| formula | case | theory | remark | result |
|---|---|---|---|---|
| model native oxide of Mo: a-MoO3, 4.1 OH nm⁻² | tricarbonyl(trimethylenemethane)ruthenium adsorbed on a full inhibitor layer of ethanol (bound by EtOH + OH* → C2H5O* + H2O; 3.4 per nm²), 1.46 nm² supercell, gas pressure 10 Pa | transition-state theory on HSE06-D3(BJ)//r2SCAN+rVV10 | not checked against measurements; one patch of a glass that a learned potential made; with estimated vibrations | log10 of the equilibrium fractional coverage of the molecular (non-dissociated) precursor state at 250 °C, ignoring its reactions -7.1 |
| clean (100)-oriented TiN surface | reaction [C2H4S2]H* + MoO2Cl2 → [C2H4S2]MoO2Cl* + HCl at a full inhibitor layer of 1,2-ethanedithiol (bound by ethanedithiol → C2H5S2* + ½ H2; 3.4 per nm²), surface cell area 1.78 nm² | r2SCAN+rVV10 | not checked against measurements; a higher saddle may lie on the way; an unconfirmed saddle; the reference layer relaxed to a lower form | energy of the transition state with respect to the separated reactants -1.45 eV; activation barrier relative to the adsorbed state 0.83 eV |
| Ru(0001)-(2×2)-O (0.25 ML, hcp sites) | reaction O-[C3H9Si]* + Hf(NMe2)4 → O-Hf(NMe2)3* + [C3H9Si]NMe2 (Hf(NMe2)4 = tetrakis(dimethylamido)hafnium) at a full inhibitor layer of (dimethylamino)trimethylsilane (bound by SiMe3(NMe2) → SiC3H9* + C2H6N*; 1.1 per nm²), 1.76 nm² supercell, gas pressure 10 Pa | transition-state theory on optB88-vdW//r2SCAN+rVV10 | not checked against measurements; the separated products may be too high; with estimated vibrations | −k_B d ln k_des/d(1/T) of the gaseous product at 250 °C 1.55 eV; log10 k in s⁻¹ for the product desorption step at 250 °C 4.9 |
| bare molybdenum(110) | triisobutylaluminium adsorbed on a full inhibitor layer of butanethiol (bound by BuSH → C4H9S* + ½ H2; 5.9 per nm²), surface cell area 1.54 nm² | r2SCAN+rVV10 | not checked against measurements | adsorption energy for molecular (undissociated) adsorption, negative if favorable -0.70 eV |
| bare amorphous HfO2 | reaction MoF6 → MoF5* + F*, 1.19 nm² cell, gas at 10 Pa | transition-state theory on optB88-vdW//r2SCAN+rVV10 | r2SCAN+rVV10 missed its lab check on sticking probabilities; a higher saddle may lie on the way; a lower, reacted state exists; an upper limit; includes a rearrangement of the surface; no saddle was found; one patch of a glass that a learned potential made | log10(net TOF / s⁻¹) at 150 °C, without competing reactions 4.2; log10(net TOF / s⁻¹) at 250 °C, without competing reactions 4.2; log10(net TOF / s⁻¹) at 350 °C, without competing reactions 4.2; log10(net TOF / s⁻¹) at 450 °C, without competing reactions 4.1 |
| α-cristobalite SiO2(101) surface with 4.9 OCH3 groups per nm² | RuO4 adsorbed, surface cell area 1.63 nm² | r2SCAN+rVV10 | - | nearest-neighbour distance from the molecule's Ru to surface O 3.09 Å; net Bader charge of the adsorbed molecule -0.05 e |
| bare tungsten(110) | reaction SiH(NMe2)3 → Si(NMe2)3* + H* (SiH(NMe2)3 = tris(dimethylamino)silane) at a full inhibitor layer of butanethiol (bound by BuSH → C4H9S* + ½ H2; 6.1 per nm²), less one molecule per cell,, 1.48 nm² supercell, gas pressure 10 Pa | transition-state theory on optB88-vdW//r2SCAN+rVV10 | not checked against measurements; from a constrained structure, not a true saddle; the inhibitors move aside, over an unknown barrier; the reference layer relaxed to a lower form; with estimated vibrations | Arrhenius activation energy at 250 °C, relative to the adsorbed state 4.33 eV; decadic logarithm of the rate coefficient in s⁻¹ for reaction out of the adsorbed state at 250 °C -31.4; decadic logarithm of the reaction probability per incident molecule at 250 °C -43.5 |
| bare copper(111) | reaction Co(CO)3(NO) → Co(CO)3* + NO* at a full inhibitor layer of aniline (bound by aniline → C6H6N* + ½ H2; 5.4 per nm²), less one molecule per cell,, surface cell area 1.48 nm² | optB88-vdW//r2SCAN+rVV10 | not checked against measurements | reaction energy to the adsorbed products, relative to the separated reactants 1.44 eV |
| amorphous Al2O3 with 7.2 OH per 100 Å² of surface | MoCl5 adsorbed on a full inhibitor layer of pinacolborane (bound by HBpin + H* → BC6H12O2* + H2; 2.7 per nm²), surface cell area 1.11 nm² | r2SCAN+rVV10 | not checked against measurements; one patch of a glass that a learned potential made; the slab has a lower form | adsorption energy for molecular (undissociated) adsorption, negative if favorable -0.67 eV |
| wurtzite-structure (B4) CoO(0001) with 5.7 bridging OH per nm², standing in for the native oxide of cobalt | Hf(NO3)4 adsorbed, surface cell area 1.40 nm² | r2SCAN+rVV10 | includes a rearrangement of the surface; the adsorbed molecule has a nearly broken bond | nearest-neighbour distance from the molecule's Hf to surface O 1.87 Å; nearest-neighbour distance from the molecule's O to surface Co 2.04 Å; nearest-neighbour distance from the molecule's O to surface H 2.18 Å; relative lengthening of the molecule's most elongated Hf-O bond upon adsorption 48 %; net Bader charge of the adsorbed molecule -0.53 e |
| clean c-TaN(100), distorted | reaction Ru(EtCp)(dmpd) → C14H19Ru* + H* (by C-H scission, on the surface's metal atoms; Ru(EtCp)(dmpd) = (2,4-dimethylpentadienyl)(ethylcyclopentadienyl)ruthenium), surface cell area 1.54 nm² | rev-vdW-DF2//r2SCAN+rVV10 | r2SCAN+rVV10 missed its lab check on barriers; a higher saddle may lie on the way; a structure isn't fully relaxed; crowded by its periodic images; its electronic state is in doubt; other bonds change too; the adsorbed molecule has a nearly broken bond; the ideal slab's distortion is peculiar to this cell | activation barrier relative to the adsorbed state 1.56 eV |